Calculated properties

Task: estimate the r2SCAN+rVV10 result for a SnSSe (Se-Sn-S from the bottom) on PtSe2 bilayer in AbC BcA stacking (sites lettered from the bottom, anions in capitals, strained to a common lattice) (remark: not checked against measurements).
Answer: energy relative to AbC AbC stacking -8.64 meV per unit cell, interlayer spacing between the facing atomic planes 3.073 Å, electrostatic potential step (vacuum above minus below) -250.0 mV, interlayer shear mode of rigid layers 16.6 cm-1, interlayer breathing mode of rigid layers 28.0 cm-1 and electron transfer from the lower layer to the upper -0.54 ×10¹² cm⁻²

Task: estimate the DFT-HSE06 result for La on Hf's site next to Si on Hf's site in monoclinic HfO2 (P21/c) (charge 0, spin 1/2, about C1 symmetry, nucleus: O with 3 Hf at 2.05 to 2.12 Å, 2.68 Å from the atom with the most spin) (remark: a lower, rearranged state exists).
Answer: principal ¹⁷O hyperfine value (smallest in size) -1.42 MHz, principal ¹⁷O hyperfine value (middle in size) -1.55 MHz, principal ¹⁷O hyperfine value (largest in size) -12.0 MHz and core-polarization part of the isotropic ¹⁷O hyperfine coupling 2.73 MHz

Task: estimate the LC-ωPBE-D3(BJ)/SMD//B3LYP-D4 result for the reaction of the F⁻ anion with SiH2(GeH3)–GeH3 (model compound for SiGe) that cleaves the Si–Ge linkage in water (2 further explicit waters, etchant at 1 mol/L, associative path) (remark: this method missed its lab check; the change with temperature is unreliable; ωB97M-V's barriers for Ge and SiGe are far above those from measured etch rates).
Answer: log10 of the Eyring rate per bond in s⁻¹ (80 °C, 1 mol/L of etchant) -0.5

Q: What does DD-PBE0 on HSE06 geometries give for C on N's site next to N on O's site in Si2N2O (Cmc21) (charge -1, spin 1/2, about C1 symmetry, nucleus: Si with 1 O at 1.63 Å, 2 N at 1.73 Å and 1 C at 1.79 Å, 1.79 Å from the atom with the most spin) (remark: the isotropic part lacks core polarization)?
A: The isotropic ²⁹Si hyperfine coupling a is 36.3 MHz and the axial ²⁹Si hyperfine coupling b (A∥ = a + 2b) is -1.65 MHz.

Q: What does DFT-r2SCAN give for the metal atom (of those within 4 Å) whose 1s level changes most at an O vacancy (charge +2) in amorphous form of Ga2O3 (remark: such values missed their lab check; a learned potential made the glass; some sites aren't minima in HSE06; some sites include a lasting rearrangement of the glass)?
A: The size of the quadrupole coupling C_Q of ⁷¹Ga (mean over 39 sites where that is Ga) is 24.0 MHz, the size of the quadrupole coupling C_Q of ⁷¹Ga (lowest of 39 sites where that is Ga) is 9.5 MHz, the size of the quadrupole coupling C_Q of ⁷¹Ga (highest of 39 sites where that is Ga) is 53.5 MHz, the scatter (1σ) of the size of the quadrupole coupling C_Q of ⁷¹Ga (over 39 sites where that is Ga) is 10.5 MHz, the size of the quadrupole coupling C_Q of ⁷¹Ga (mean over the 24 sites where it's bonded to 4 O) is 26.5 MHz and the size of the quadrupole coupling C_Q of ⁷¹Ga (mean over the 14 sites where it's bonded to 5 O) is 19.5 MHz.

Q: What does DD-PBE0 on HSE06 geometries give for a gold-on-gallium substitution in wurtzite gallium nitride (P6_3mc, No. 186) (charge 0, spin 1, about Cs symmetry, nucleus: N with 3 Ga at 1.93 to 1.95 Å and 1 Au at 2.20 Å, 2.2 Å from the atom with the most spin, mean of 2 alike) (remark: the ground state is unsure)?
A: The isotropic ¹⁴N hyperfine coupling a is 16.4 MHz, the axial ¹⁴N hyperfine coupling b (A∥ = a + 2b) is 9.58 MHz, the quadrupole coupling eQVzz/h of ¹⁴N is 2.63 MHz and the net spin on the atom (in its Voronoi cell) is 0.401 electrons.

Task: estimate the ωB97X-D3(BJ) result for the ligand-exchange pathway from RuF5 + SiH(CH3)3 to RuHF4 + SiF(CH3)3 in the gas phase.
Answer: Ru-F distance (reacting bond in the first reactant) 1.83 Å, Ru-F Mayer bond order (reacting bond in the first reactant) 0.89, Hirshfeld charge on the Ru in the first reactant 1.02 e, Si-H distance (reacting bond in the second reactant) 1.49 Å, Si-H Mayer bond order (reacting bond in the second reactant) 0.94 and Hirshfeld charge on the Si in the second reactant 0.36 e

Task: estimate the TASK result for an O vacancy with 2 La in place of 2 Hf beside it near the interface of amorphous HfO2 on monolayer MoS2 (1.1 Å into the amorphous HfO2 from interface 1) (remark: one site in one model; shallow levels aren't counted; the defect moves or rebonds away from this site; a nearby site is lower; a lower state of another sort isn't counted; includes a wider rearrangement of the stack).
Answer: stable charge with the Fermi level at the VBM of monolayer MoS2 1 e and stable charge with the Fermi level at the CBM of monolayer MoS2 0.00 e

Q: What does rev-vdW-DF2 give for a bilayer of PtSSe (S-Pt-Se from the bottom) in AbC AcB stacking (sites lettered from the bottom, anions in capitals) (remark: not checked against measurements; sensitive to the choice of valence shells)?
A: The interlayer spacing between the facing atomic planes is 2.818 Å.

Task: estimate the DFT-r2SCAN result for an O atom (bonded to 2 In and 2 Zn; 2.68 Å from the defect) at interstitial H (charge +1; as a hydroxyl; nearest metals Zn at 2.5 Å, Zn at 2.5 Å, In at 2.6 Å, In at 2.7 Å and In at 2.8 Å) in a-In–Ga–Zn–O with cation ratio In:Ga:Zn = 1:3:2 (remark: such values missed their lab check; a learned potential made the glass).
Answer: quadrupole coupling C_Q of ¹⁷O -1.28 MHz and field-gradient asymmetry η 0.55

Q: What does DFT-HSE06 give for interstitial oxygen in amorphous gallium zinc oxide (Ga:Zn = 5:1) (at a site where it rests at charge 0 as a peroxide ion, with O bonded to Ga at 1.98 Å, Zn at 2.02 Å, and O bonded to Ga at 1.89 Å, Zn at 2.06 Å, Fermi level at the conduction band minimum, against ½O2) (remark: a learned potential made the glass; not checked against measurements, and a related check on crystals missed; one site in one model; includes a lasting rearrangement of the glass)?
A: The formation energy (charge 0) is 0.91 eV.

Q: What does DD-r2SCAN give for a gold-on-zinc substitution in zincblende zinc sulfide (net spin 2 μB at charge +1 and 1 μB at charge 0) (remark: such values missed their lab check)?
A: The emission width at 0 K (electron capture at charge +1) is 0.18 eV.

Task: estimate the DFT-r2SCAN result for an O atom (bonded to 3 In and 1 Zn; 3.82 Å from the defect) at two interstitial H from a split H2 (charge 0; as one H on metal and a hydroxyl; the metals nearest to either H are In at 1.8 Å, Zn at 2.3 Å, Zn at 2.4 Å, In at 2.8 Å and In at 2.8 Å) in amorphous In-Zn-O with In:Zn = 5:1 (remark: such values missed their lab check; a learned potential made the glass).
Answer: quadrupole coupling C_Q of ¹⁷O -2.75 MHz and field-gradient asymmetry η 0.71

Task: estimate the r2SCAN on PBEsol geometries result for Ta48Al12N40 with an amorphous structure (melt-quenched) (remark: a learned potential made the glass).
Answer: rough share of the projected density of states at the Fermi level (on Ta) 89 %, rough share of the projected density of states at the Fermi level (on Al) 2 % and rough share of the projected density of states at the Fermi level (on N) 10 %

Task: estimate the PBEsol on r2SCAN geometries result for a single interstitial Rh atom in a-Si4O5N2 (mean over cells' lowest sites) (remark: not checked against measurements; a learned potential made the glass; an electronic state is unsure; inside a band).
Answer: transition level above valence band (+3/+2) -1.35 eV

Q: What does a mean-field microkinetic model on optB88-vdW//rev-vdW-DF2 (worse than guessing on published processes) give for thermal ALD of ZrSi2 on Si-terminated ZrSi2(021) (axes c < a < b) from ZrCp2Cl2, then Si3H8 (doses: 10 Pa for 2 s then 100 Pa for 10 s, with 5 s purges) (remark: this model missed its lab check; the model has no sink for the precursor's carbon, so any that stays limits growth; no growth of ZrSi2, with solid C favoured; that may be false, as this functional puts deposition too far uphill)?
A: The net Si growth per cycle (400 °C) is 0.00 atoms/nm² and the net Zr growth per cycle (400 °C) is 0.00 atoms/nm².